| formula | symmetry | system | functional | remark | result |
|---|---|---|---|---|---|
| clean, distorted cubic TaN(100) surface | - | surface Ta atom (bonded to 5 N, and to 2 C of the adsorbate; 0.6 Å below the adsorbate-free surface's top heavy atom; one of 2 alike) beside intact adsorbed benzene, adsorption density 0.65 nm⁻² | r2SCAN on r2SCAN+rVV10 geometries | the thin slab distorts; the surface is metastable, as it has a lower form | Bader charge on Ta in the ground state 1.86 e; Bader charge on Ta in the core-hole state, including the charge of the hole 1.36 e; full span of initial-state Ta 4f7/2 XPS shifts within the set of like atoms (highest − lowest) 0.08 eV |
| clean Ta(110) | - | surface Ta atom (bonded to 9 Ta, and to O and N of the adsorbate; 0.2 Å above the adsorbate-free surface's top heavy atom) beside reacted NO (split into N (on Ta) and O (on Ta)), adsorption density 0.81 nm⁻² | r2SCAN on r2SCAN+rVV10 geometries | other products may be lower | Bader charge on Ta in the ground state 0.79 e; Bader charge on Ta in the core-hole state, including the charge of the hole 0.19 e |
| Ta interstitial in a-Cu50Zr50 | - | largest-void insertion with ionic relaxation, mean of the per-site values | DFT (r2SCAN) | a learned potential made the glass | Bader charge of Ta at the transition state of the easiest hop -0.46 e; QTAIM atomic volume of Ta at the saddle point of the hop with the smallest migration barrier 22.8 Å³; magnetic moment of Ta at the saddle point of the jump with the lowest migration barrier 0 μ_B; distance between Ta and the closest neighboring atom at the saddle point of the lowest-barrier jump 2.51 Å |
| clean monoclinic HfO2(001) surface | - | Ta atom (in Cl4Ta; bonded to 4 Cl, and to 2 O of the surface) of reacted TaCl5 (split into Cl4Ta (on Hf and O) and Cl (on Hf)), adsorption density 0.95 nm⁻² | r2SCAN on r2SCAN+rVV10 geometries | the surface is metastable, as it has a lower form; other products may be lower | Bader charge on Ta in the ground state 2.68 e; Bader charge on Ta in the core-hole state, including the charge of the hole 2.43 e; core-hole-induced increase in the adsorbate's Bader electron count (overestimates CT) 0.49 |
| amorphous Al2O3 with a surface OH density of 7.2 nm⁻² | - | Ta atom (bonded to 4 N, and to O of the surface) of intact adsorbed Ta(NtBu)(NEt2)3, adsorption density 0.45 nm⁻² | r2SCAN on r2SCAN+rVV10 geometries | one small patch, and a learned potential made the glass; the surface is metastable, as it has a lower form; at best metastable, as a reacted form is lower | Bader charge on Ta in the ground state 2.51 e; Bader charge on Ta in the core-hole state, including the charge of the hole 2.25 e; core-hole-induced increase in the adsorbate's Bader electron count (overestimates CT) 0.12 |
| RuTi | Pm-3m, no. 221 | tantalum diffusing by the vacancy mechanism, occupying the Ti lattice site, associated with a missing Ti atom | DFT (r2SCAN) | - | Bader charge on Ta at the saddle point 1.18 e; magnetic moment of Ta at the transition state 0 μ_B; transition-state relaxation volume 1.7 Å³; nearest tantalum-ruthenium distance at the transition state 2.41 Å |
| Mo3Al | Pm-3n | Ta migration by the vacancy mechanism, on Mo's site, paired with a vacancy of Mo | DFT (r2SCAN) | - | Bader charge on Ta at the saddle point 0.42 e; magnetic moment of Ta at the transition state 0 μ_B; transition-state relaxation volume 0.9 Å³; nearest tantalum-molybdenum distance at the transition state 2.57 Å; nearest tantalum-aluminum distance at the transition state 2.79 Å |
| amorphous InGaZnO4 with a surface OH density of 6.9 nm⁻² | - | Ta atom (in C6H18N3Ta; bonded to 3 N, and to 2 O of the surface) of the adsorbed product of the step O-H* + O-Ta(NMe2)4* → (O)2Ta(NMe2)3* + HNMe2 (earlier: Ta(NMe2)5 binds at O-H and loses NMe2 as HNMe2), adsorption density 0.86 nm⁻² | r2SCAN on r2SCAN+rVV10 geometries | one small patch, and a learned potential made the glass; the surface is metastable, as it has a lower form; the product may have lower forms | Bader charge on Ta in the ground state 2.64 e; Bader charge on Ta in the core-hole state, including the charge of the hole 2.39 e; core-hole-induced increase in the adsorbate's Bader electron count (overestimates CT) 0.38 |
| Ta interstitial in a-Ru50Ti50 | - | largest-void insertion with ionic relaxation, mean of the per-site values | DFT (r2SCAN) | a learned potential made the glass | Bader effective charge of Ta at its stable site, positive for electron loss 0.56 e; VB(Ta), relaxed site 16.4 Å³; m_Ta at the local minimum 0 μ_B; distance from Ta to its nearest neighbor at rest 2.52 Å |